{"compound": "ZrInSi2", "space_group": "P4/mmm, no. 123", "method": "DFT-LDA", "volume [Å³/atom]": 17.5}
{"compound": "MgY2O4", "space_group": "Imma, no. 74", "method": "HSE", "volume [Å³/atom]": 13.9}
{"compound": "Rb2PdO2", "space_group": "Cmc21", "method": "r²SCAN0", "volume [Å³/atom]": 18.0}
{"compound": "In4NP3", "space_group": "P3m1, no. 156", "method": "vdW-DF3-opt2", "volume [Å³/atom]": 23.3}